Calculated properties

crystal; system; method; remark; result
the aqueous cleavage of the Ge-Ge bond of Ge(SiH3)2(OH)-GeH3 (a cluster model of SiGe) by OH⁻; 3 further explicit waters, etchant at 1 mol/L, associative path; ωB97M-V/SMD//B3LYP-D4; "this method missed its lab check; ωB97M-V's barriers for Ge and SiGe are far above those from measured etch rates"; "ΔE‡_elec(gas) contribution to ΔG‡ (25 °C) -41.8 kJ/mol; continuum solvation contribution to the Gibbs energy of activation at 25 °C 75.5 kJ/mol; ΔZPVE term in ΔG‡ (25 °C) -2.9 kJ/mol"
Ge–H bond of Ge(SiH3)3–H, a SiGe cluster model, cleaved by water with NH3 assisting, in water; 3 further explicit waters, etchant at 1 mol/L, direct path with no adduct; ωB97M-V/SMD//B3LYP-D4; "this method missed its lab check; ωB97M-V's barriers for Ge and SiGe are far above those from measured etch rates"; "ΔE‡_elec(gas) contribution to ΔG‡ (25 °C) 156.0 kJ/mol; continuum solvation contribution to the Gibbs energy of activation at 25 °C -52.9 kJ/mol; ΔZPVE term in ΔG‡ (25 °C) -7.5 kJ/mol; thermal enthalpy component of the free energy barrier at 25 °C 0.6 kJ/mol; activation entropy term −TΔS‡ at 25 °C 51.6 kJ/mol"
HF2⁻-mediated Zr–O bond breaking with NH4⁺ participation in the ZrO2 model compound Zr(OH)3-OZr(OH)3 in water; 3 further explicit waters, etchant at 1 mol/L, its parts already together, a path on which the metal first binds the new group; ωB97M-V/SMD//B3LYP-D4; "this method missed its lab check; the metal has fewer neighbors than in many solids, so may react far more easily than its film; the metal may hold too few waters; ωB97M-V's barriers on metals are below measured ones; forms with a further bridge, which can be much lower, were left out"; "ΔE‡_elec(gas) contribution to ΔG‡ (25 °C) 42.2 kJ/mol; continuum solvation contribution to the Gibbs energy of activation at 25 °C 15.8 kJ/mol; ΔZPVE term in ΔG‡ (25 °C) -6.1 kJ/mol; thermal enthalpy component of the free energy barrier at 25 °C 0.8 kJ/mol; activation entropy term −TΔS‡ at 25 °C -5.0 kJ/mol"
the aqueous cleavage of the Ge-Ge bond of GeH-Ge at a corner of a ten-atom cage cut from germanium and capped with H, as on a (111) face (a cluster model of germanium) by water; 3 further explicit waters, in pure water, direct path with no adduct; ωB97M-V/SMD//B3LYP-D4; "this method missed its lab check; rough, as its top isn't a saddle; ωB97M-V's barriers for Ge and SiGe are far above those from measured etch rates"; "ΔE‡_elec(gas) contribution to ΔG‡ (25 °C) 202.0 kJ/mol; continuum solvation contribution to the Gibbs energy of activation at 25 °C -86.8 kJ/mol; ΔZPVE term in ΔG‡ (25 °C) 1.4 kJ/mol; thermal enthalpy component of the free energy barrier at 25 °C 1.2 kJ/mol; activation entropy term −TΔS‡ at 25 °C 44.2 kJ/mol"
HF attack on a Ge(SiH3)(OH)2-SiH3 cluster representing SiGe with Ge–Si bond rupture in aqueous medium; 1 further explicit water, etchant at 1 mol/L, direct path with no adduct; ωB97M-V/SMD//B3LYP-D4; "this method missed its lab check; ωB97M-V's barriers for Ge and SiGe are far above those from measured etch rates"; "ΔE‡_elec(gas) contribution to ΔG‡ (25 °C) 129.6 kJ/mol; continuum solvation contribution to the Gibbs energy of activation at 25 °C 24.4 kJ/mol; ΔZPVE term in ΔG‡ (25 °C) -5.1 kJ/mol; thermal enthalpy component of the free energy barrier at 25 °C -0.1 kJ/mol; activation entropy term −TΔS‡ at 25 °C 43.4 kJ/mol"
reaction of the OH⁻ anion with Ge(OH)3–OGe(OH)3 (model compound for GeO2) that cleaves the Ge–O linkage in water; 4 further explicit waters, etchant at 1 mol/L, associative path; ωB97M-V/SMD//B3LYP-D4; this method missed its lab check; "ΔE‡_elec(gas) contribution to ΔG‡ (25 °C) 22.1 kJ/mol; continuum solvation contribution to the Gibbs energy of activation at 25 °C 10.2 kJ/mol; ΔZPVE term in ΔG‡ (25 °C) 0.3 kJ/mol; thermal enthalpy component of the free energy barrier at 25 °C -3.4 kJ/mol; activation entropy term −TΔS‡ at 25 °C 6.2 kJ/mol"
acid hydrolysis of the Si–N bond of Si(NH2)2-NH in the Si(NH2)2NH(SiH2NH)3 ring (silicon nitride cluster model) with H3O⁺ in aqueous solution; 3 further explicit waters, etchant at 1 mol/L, associative path; ωB97M-V/SMD//B3LYP-D4; "this method missed its lab check; probably overstates the barrier, as another protonated group would leave first; ωB97M-V's Si-N barriers are far below those from measured etch rates"; "ΔE‡_elec(gas) contribution to ΔG‡ (25 °C) 66.1 kJ/mol; continuum solvation contribution to the Gibbs energy of activation at 25 °C 14.9 kJ/mol; ΔZPVE term in ΔG‡ (25 °C) -15.1 kJ/mol; thermal enthalpy component of the free energy barrier at 25 °C -2.7 kJ/mol; activation entropy term −TΔS‡ at 25 °C 6.1 kJ/mol"
aqueous-phase HO2⁻ oxidation of the Si-H bond, with SiH(NH2)2-H as a cluster model of hydrogen-rich nitride or polysilazane; 3 further explicit waters, etchant at 1 mol/L, multistep oxidation; ωB97M-V/SMD//B3LYP-D4; "this method missed its lab check; probably overstates the barrier, as another protonated group would leave first; probably too high, as this functional overestimates saddles with a long O-O bond"; "ΔE‡_elec(gas) contribution to ΔG‡ (25 °C) 59.3 kJ/mol; continuum solvation contribution to the Gibbs energy of activation at 25 °C 24.8 kJ/mol; ΔZPVE term in ΔG‡ (25 °C) -10.4 kJ/mol; thermal enthalpy component of the free energy barrier at 25 °C 0.7 kJ/mol; activation entropy term −TΔS‡ at 25 °C -1.0 kJ/mol"
the aqueous cleavage of the Cd-S bond of Cd(OH)(H2O)2-SH (a cluster model of CdS) by HF; 3 further explicit waters, etchant at 1 mol/L, a path on which the metal first binds the new group; ωB97M-V/SMD//B3LYP-D4; "this method missed its lab check; the metal has fewer neighbors than in many solids, so may react far more easily than its film; the metal may hold too few waters; ωB97M-V's barriers on metals are below measured ones"; "ΔE‡_elec(gas) contribution to ΔG‡ (25 °C) 37.0 kJ/mol; continuum solvation contribution to the Gibbs energy of activation at 25 °C 18.5 kJ/mol; ΔZPVE term in ΔG‡ (25 °C) 3.4 kJ/mol; thermal enthalpy component of the free energy barrier at 25 °C -6.7 kJ/mol; activation entropy term −TΔS‡ at 25 °C 11.8 kJ/mol"
water attack on cluster-modeled SiO2 (Si(OH)F2-OSiH3) with Si-O bond rupture in aqueous solution; 4 further explicit waters, in pure water, associative path; ωB97M-V/SMD//B3LYP-D4; this method missed its lab check; "ΔE‡_elec(gas) contribution to ΔG‡ (25 °C) 22.3 kJ/mol; continuum solvation contribution to the Gibbs energy of activation at 25 °C -41.5 kJ/mol; ΔZPVE term in ΔG‡ (25 °C) 5.9 kJ/mol; thermal enthalpy component of the free energy barrier at 25 °C -6.1 kJ/mol; activation entropy term −TΔS‡ at 25 °C 63.2 kJ/mol"
the aqueous cleavage of the Mo-O bond of MoO2(OH)-OMoO2OH (a cluster model of MoO3) by acid hydrolysis with H3O⁺; 3 further explicit waters, etchant at 1 mol/L, hydrolysis; ωB97M-V/SMD//B3LYP-D4; "this method missed its lab check; the metal has fewer neighbors than in many solids, so may react far more easily than its film; the metal may hold too few waters; ωB97M-V's barriers on metals are below measured ones; forms with a further bridge, which can be much lower, were left out"; "ΔE‡_elec(gas) contribution to ΔG‡ (25 °C) -53.3 kJ/mol; continuum solvation contribution to the Gibbs energy of activation at 25 °C 21.9 kJ/mol; ΔZPVE term in ΔG‡ (25 °C) 14.9 kJ/mol; thermal enthalpy component of the free energy barrier at 25 °C -5.1 kJ/mol"
the aqueous cleavage of the Si-Si bond of SiH-Si at a corner of a ten-atom cage cut from silicon and capped with H, as on a (111) face (a cluster model of silicon) by water (helped by H3PO4); 3 further explicit waters, etchant at 1 mol/L, associative path; ωB97M-V/SMD//B3LYP-D4; this method missed its lab check; "ΔE‡_elec(gas) contribution to ΔG‡ (25 °C) 126.7 kJ/mol; continuum solvation contribution to the Gibbs energy of activation at 25 °C -17.6 kJ/mol; ΔZPVE term in ΔG‡ (25 °C) -3.0 kJ/mol; thermal enthalpy component of the free energy barrier at 25 °C 3.1 kJ/mol; activation entropy term −TΔS‡ at 25 °C 49.3 kJ/mol"